First-principles data

[optPBE-vdW] wurtz-kesterite Cu2ZnSiS4, Sb_Si defect, 1 in 4: cell spin magnetic moment = 0.940 μB, max. atomic spin moment ms = 0.109 μB